Calculated properties

Formula  Case  Theory  Result
RuCl2(CO)3 + Al(CH3)3 → Ru(CH3)Cl(CO)3 + Al(CH3)2Cl (gas-phase ligand exchange)  -  ωB97X-D3(BJ)  r_Al–Cl (new bond in product 2) 2.11 angstrom; MBO of the newly formed Al–Cl bond in product 2 1.14; Hirshfeld charge at the Al center of the second product 0.58 e
intermediate in the gas-phase exchange of ligands between HfH2Cl2 and AlH3 to give HfH3Cl and AlH2Cl  singlet state, after bond formation but before bond cleavage  ωB97X-D3(BJ)  Al–Cl separation for the bond created by the reaction 2.35 angstrom; Al–Cl Mayer BO (bond made in the reaction) 0.55
product complex of the gas-phase ligand exchange WO2Cl2 + Al(N(CH3)2)3 → WO2(N(CH3)2)Cl + Al(N(CH3)2)2Cl  spin multiplicity 1  ωB97X-D3(BJ)  Al–Cl separation for the bond created by the reaction 2.12 angstrom; Al–Cl Mayer BO (bond made in the reaction) 1.13
product complex (PC) for the ligand exchange SnHCl(g) + AlH3(g) → SnH2(g) + AlH2Cl(g)  spin multiplicity 1  ωB97X-D3(BJ)  Al–Cl separation for the bond created by the reaction 2.11 angstrom; Al–Cl Mayer BO (bond made in the reaction) 1.15
product-side complex of the vapor-phase ligand exchange IrCl(CO)3 + Al(N(CH3)2)3 → Ir(N(CH3)2)(CO)3 + Al(N(CH3)2)2Cl  spin multiplicity 1  ωB97X-D3(BJ)  Al–Cl separation for the bond created by the reaction 2.14 angstrom; Al–Cl Mayer BO (bond made in the reaction) 1.14
gas-phase ligand-exchange TS for AlHCl2 + SiH4 → AlH2Cl + SiH3Cl  reaction path with 2S+1 = 1  ωB97X-D3(BJ)  length of the breaking Al–Cl bond 2.24 angstrom; Mayer bond index of the breaking Al···Cl bond 0.71; length of the breaking Si–H bond 1.73 angstrom; Mayer bond index of the breaking Si···H bond 0.45; r(Al–H) for the bond being formed 1.66 angstrom; Mayer bond index for the forming Al-H bond 0.48
the reactant complex of the gas-phase ligand exchange Mo(CH3)Cl4 + Al(CH3)3 → Mo(CH3)2Cl3 + Al(CH3)2Cl  doublet  ωB97X-D3(BJ)  Al–Cl separation for the bond created by the reaction 2.56 angstrom; Al–Cl Mayer BO (bond made in the reaction) 0.30